Computed values

| formula | space group | system | method | remark | result |
|---|---|---|---|---|---|
| alpha-quartz SiO2 | P3221 | Fe on Si's site, charge -2, spin 2, about C2 symmetry, nucleus: O with 2 Si at 1.59 to 1.63 Å, 4.44 Å from the atom with the most spin, mean of 2 alike | PBEsol on HSE06 geometries | - | isotropic ¹⁷O hyperfine constant A_iso -1.10 MHz; ¹⁷O axial hyperfine parameter b with A∥ = a + 2b -0.17 MHz; oxygen-17 quadrupole coupling constant (QCC) -4.96 MHz; Voronoi spin population of the atom 0.003 electrons |
| monoclinic HfO2 | - | La at the Hf position, charge +1, spin 1, about C1 symmetry, nucleus: O with 3 Hf at 2.08 to 2.25 Å and 1 O at 2.29 Å, 2.29 Å from the atom with the most spin | r2SCAN on HSE06 geometries | a lower, rearranged state exists; in a test radical the isotropic part was over 25% off the all-electron value | isotropic ¹⁷O hyperfine constant A_iso -34.2 MHz; ¹⁷O axial hyperfine parameter b with A∥ = a + 2b -31.8 MHz |